InGa₂TeSe₂ (space group #8), two-dimensional (2D) nanosheet, 1-layer-thick film by MACE-MPA-0+D3(BJ) (machine-learned potential) => ΔEf -0.40 eV/atom
V₃PdCu (space group #107) by MACE-MPA-0 (machine-learned potential) => ΔEf -0.10 eV/atom
Hf₅SSe₈Te (space group #8) by PET-MAD-S 1.6+D3(BJ) (machine-learned potential) => ΔEf -1.53 eV/atom
RaCoO6At (space group P312) by r2SCAN+rVV10 => ΔEf -1.34 eV/atom
Ti₄Ta₂MoWAl₁₆ (space group #6) by PBEsol => ΔEf -0.29 eV/atom
Zr₂IrPtSi₂ (space group #31) by PBEsol => ΔEf -1.20 eV/atom
Hf12Ir3Pt (space group Fm-3) by PET-MAD-S 1.6 (machine-learned potential) => ΔEf -0.52 eV/atom
Co₂NiTe₆ (space group #162), two-dimensional (2D) nanosheet, 1-layer-thick film by SevenNet-l3i5 (machine-learned potential) (remark: doubtful: it includes the strain energy of another functional's geometry) => ΔEf -0.17 eV/atom
BaPt₂Al₂ (space group #129) by r2SCAN => ΔEf -0.96 eV/atom
Mn₂TiS₄ (space group #12) by BEEF-vdW (remark: doubtful: it includes the strain energy of another functional's geometry) => ΔEf -0.87 eV/atom
Ru₂Si (space group #62) by HSE06 (remark: doubtful: it includes the strain energy of another functional's geometry) => ΔEf -0.51 eV/atom
MgCu₃Ga₂ (space group #194) by PET-OMat-S (machine-learned potential) => ΔEf -0.13 eV/atom
Ba₂SrV₃O₉ (space group #164) by r2SCAN+D3(BJ) (remark: doubtful: it includes the strain energy of another functional's geometry) => ΔEf -3.03 eV/atom
Hf₄RuRh₃ (space group #139) by r2SCAN+SOC (remark: doubtful: it includes the strain energy of another functional's geometry) => ΔEf -0.87 eV/atom
Sn₂Si₅C (space group #82) by r2SCAN => ΔEf 0.21 eV/atom
Hf₂Mo₃Ge₄ (space group #14) by r2SCAN => ΔEf -0.41 eV/atom